DFT results

CH<sub>3</sub>CN on the (110) surface of molybdenum / rev-vdW-DF2 / ΔE<sub>ZPE</sub>,ads 0.02 eV / net Bader charge of the adsorbate -1.26 e / work-function difference between the surface with and without the adsorbate, one adsorbate per 1.12 nm² -0.30 eV / ω<sub>max</sub> of the adsorbate (harmonic) 3005 1/cm
V_O in a-In-Ga-O (In:Ga = 1:1), 180-atom model no. 6, E<sub>F</sub> = E<sub>CBM</sub>, chemical potential from ½O<sub>2</sub> / HISS (remark: a learned potential made the glass; not checked against measurements) / formation energy at the most stable site in charge state +2 2.53 eV / formation energy at the most stable site in charge state 0 3.10 eV